Computed values

Within PET-MAD-S 1.6 (machine-learned potential), galena (PbS) in Fm-3m (+2.4% biaxial strain in the (001) plane) is found to have an E$_{strain}$ of 12.90 meV atom⁻¹ and an avg. in-plane stress (+ = tension) of 3.000 GPa.
Within PET-OMAD-S (machine-learned potential), calcium oxide (CaO) (P = 12 GPa) is found to have a polycrystalline longitudinal sound velocity of 8.565 km/s, a transverse sound velocity v$_{t}$ of the polycrystalline aggregate of 4.841 km/s and an elastic Debye temperature θ$_{D}$ of 693.0 K. When CaO (Fm-3m) at ambient pressure is measured, the Debye temperature is 670 K (298 K, from elastic constants). When CaO (rock salt, Fm-3m) at ambient pressure is measured, the longitudinal speed of sound is 8.12 km/s (polycrystal) and the transverse speed of sound is 4.93 km/s (polycrystal).